First-principles data

DFT-r2SCAN run on tetragonal Nd2Cu2Cd (P4/mbm, no. 127) finished: unscreened Drude plasma energy = 3.76 eV, minimum unscreened plasma energy over polarizations = 3.67 eV, energy of the lowest plasmon mode = 11.96 eV, localised surface plasmon Q factor (−ε1/ε2) for 633 nm light = 0.30, solar absorptance of an opaque sample = 39 %, luminous transmittance T_lum for a 10 nm thin film = 35 %
DFT-r2SCAN run on orthorhombic Ca2Zn2In3 (Cmcm, no. 63) finished: unscreened Drude plasma energy = 3.81 eV, minimum unscreened plasma energy over polarizations = 2.82 eV, energy of the lowest plasmon mode = 11.33 eV, localised surface plasmon Q factor (−ε1/ε2) for 633 nm light = 0.00, solar absorptance of an opaque sample = 38 %, luminous transmittance T_lum for a 10 nm thin film = 18 %
DFT-r2SCAN run on orthorhombic Ti2Ru5B4 (Pbam, no. 55) finished: unscreened Drude plasma energy = 2.46 eV, minimum unscreened plasma energy over polarizations = 1.72 eV, solar absorptance of an opaque sample = 48 %, luminous transmittance T_lum for a 10 nm thin film = 16 %, width of the energy range where the principal components of Re ε differ in sign = 0.16 eV, mean ε2 over 800–2500 nm (interband only, no Drude term) = 22
DFT-r2SCAN run on cubic YbGa (Pm-3m, no. 221) finished: unscreened Drude plasma energy = 4.66 eV, energy of the lowest plasmon mode = 12.59 eV, solar absorptance of an opaque sample = 38 %, luminous transmittance T_lum for a 10 nm thin film = 22 %, mean ε2 over 800–2500 nm (interband only, no Drude term) = 39
DFT-r2SCAN run on Pd2PtBi (P4/mmm) finished: unscreened Drude plasma energy = 4.64 eV, minimum unscreened plasma energy over polarizations = 4.17 eV, energy of the lowest plasmon mode = 18.26 eV, solar absorptance of an opaque sample = 41 %, luminous transmittance T_lum for a 10 nm thin film = 11 %, width of the energy range where the principal components of Re ε differ in sign = 0.00 eV
DFT-r2SCAN run on BaPd5Bi2 (Immm) finished: unscreened Drude plasma energy = 3.49 eV, minimum unscreened plasma energy over polarizations = 2.89 eV, localised surface plasmon Q factor (−ε1/ε2) for 633 nm light = 0.23, solar absorptance of an opaque sample = 43 %, luminous transmittance T_lum for a 10 nm thin film = 33 %, width of the energy range where the principal components of Re ε differ in sign = 0.00 eV
DFT-r2SCAN run on orthorhombic CaPd5In2 (Immm, no. 71) finished: unscreened Drude plasma energy = 4.09 eV, minimum unscreened plasma energy over polarizations = 3.12 eV, energy of the lowest plasmon mode = 9.03 eV, localised surface plasmon Q factor (−ε1/ε2) for 633 nm light = 0.35, solar absorptance of an opaque sample = 38 %, luminous transmittance T_lum for a 10 nm thin film = 26 %
DFT-r2SCAN run on monoclinic Ca5Pt2Sn5 (C2/m, no. 12) finished: unscreened Drude plasma energy = 3.43 eV, minimum unscreened plasma energy over polarizations = 3.01 eV, energy of the lowest plasmon mode = 12.81 eV, solar absorptance of an opaque sample = 46 %, luminous transmittance T_lum for a 10 nm thin film = 34 %, width of the energy range where the principal components of Re ε differ in sign = 0.00 eV